DFT results

Within r2SCAN ΔSCF, an O atom (neighbours Zn at 1.88 Å (which has 2 O), Zn at 1.89 Å (4 O), In at 2.14 Å (5 O); 3.3 Å from the defect) at an O vacancy (charge 0; the missing O was bonded to 2 In, 1 Ga and 1 Zn; nearest metals Zn at 1.5 Å, Ga at 1.6 Å, In at 2.3 Å, In at 2.6 Å and Zn at 3.8 Å) in low-density amorphous InGaZnO₄ (5.53 g/cm³) (remark: not checked against measurements; a learned potential made the glass) is found to have an O 1s binding energy relative to the average for oxygen in the defect-free film of -0.42 eV.